DFT results

[SG4] BaPt2Cu3 [P6/mmm]: calculated band gap = 0.00 eV
[HSEsol] InSbS2Se [P21/m], sheet, 1 layer: calculated band gap = 2.21 eV
[HSE12] hexagonal Cs2AgAuTe2 [P-6m2]: calculated band gap = 0.50 eV
[DFT (LDA)] monoclinic Ta3Nb2VN3 [Cm]: calculated band gap = 0.00 eV